Ge1 Hf1 V1 (space group I4/mmm); r²SCAN; volume: 16.6 Å³ per atom
elpasolite K$_{2}$LiAlF$_{6}$; G₀W₀@r2SCAN; calculated direct QP gap (G₀W₀+SOC): 13.03 eV; calculated G₀W₀+SOC gap difference E$_{g}$(direct) − E$_{g}$(fundamental): 0.00 eV
LiBiF4 (space group I41/a), (112) surface; r2SCAN+rVV10; E$_{surf}$: 0.57 J m-2
As2 Rb2 Si1 (space group Ibam); r2SCAN+rVV10; ρ$_{calc}$: 3.66 g/cm3; ΔE vs. competing phases: -93 meV per atom; cohesive energy (E$_{coh}$): 3.10 eV atom⁻¹
Sb3 Sc2 Y3 (space group P6$_{3}$/mcm); r²SCAN; ρ$_{calc}$: 5.85 g/cm3; ΔE vs. competing phases: 41 meV per atom; cohesive energy (E$_{coh}$): 4.57 eV atom⁻¹; DOS(E$_{F}$): 0.588 per eV per atom
Al1 In1 O3 (space group P6$_{3}$/mmc); HSE; calculated direct gap E$_{g}$^dir: 4.44 eV; ρ$_{calc}$: 5.83 g/cm3; ΔE vs. competing phases: 36 meV per atom
Hf5 N5 Sc1 (space group C2/m); r²SCAN; bulk elastic modulus: 240 GPa
Fe13Ge3 (space group Pm-3m), (221) surface; r²SCAN; E$_{surf}$: 2.11 J m-2